Computed values

According to PBE, the point defect Nb$_{Ta}$ in TaMo$_2$N$_3$ in Pmm2 (Nb doping level: 25%) has a lattice constant a of 2.903 Å, a lattice constant b of 8.592 Å, a lattice constant c of 5.030 Å, a mean distance from the doped site to its 6 nearest neighbours of 2.209 Å and a change in volume per atom of -0.084 %.
At the PBE+D3(BJ) level, the point defect Si$_{Ga}$ (next to 1 Ga and 3 Te) in ordered In$_{0.25}$Ga$_{0.75}$Te$_{0.5}$Se$_{0.5}$ in P3m1 (Si doping level: 16.7%) shows a lattice constant a of 3.992 Å, a lattice constant c of 16.30 Å, a mean distance from the doped site to its 4 nearest neighbours of 2.610 Å and a change in volume per atom of -0.660 %.
At the PBE level, ordered TiGe$_{0.25}$Si$_{1.75}$ in C2 shows a lattice constant a of 8.602 Å, a lattice constant b of 8.318 Å and a lattice constant c of 4.834 Å.
At the PBEsol level, Ir4Pt in I4/m shows a lattice constant a of 6.088 Å, a lattice constant c of 3.847 Å, a density of 22.45 g/cm³, a mean distance to the nearest neighbour of 2.695 Å and a shortest distance between two atoms of 2.687 Å.
At the PBEsol level, hcp Tb in P63/mmc shows a lattice constant a of 3.468 Å, a lattice constant c of 5.579 Å, a density of 9.083 g/cm³, a mean distance to the nearest neighbour of 3.434 Å and a shortest distance between two atoms of 3.434 Å. In experiments on it, a = 3.61 Å (hexagonal) and the density is 8.229 g/cm³ (hcp, 298 K).
At the r2SCAN level, the point defect Pb$_{Mo}$ (site 1 of 2) in ordered Ta$_{0.5}$Nb$_{0.5}$MoP$_2$ in Amm2 (1 out of 6) shows a lattice constant a of 3.337 Å, a lattice constant b of 6.566 Å, a lattice constant c of 11.58 Å, a mean distance from the doped site to its 6 nearest neighbours of 2.698 Å and a change in volume per atom of 4.682 %.
According to PBEsol, Al3FeCo2Ni2 in I4mm has a lattice constant a of 4.047 Å and a lattice constant c of 11.16 Å.
According to rev-vdW-DF2, ordered Sn$_{0.5}$Ge$_{0.5}$S in Pmc2$_1$ has a lattice constant a of 3.842 Å, a lattice constant b of 4.333 Å, a lattice constant c of 10.92 Å, a density of 4.668 g/cm³, a mean distance to the nearest neighbour of 2.498 Å and a mean spacing of the layers of 5.459 Å.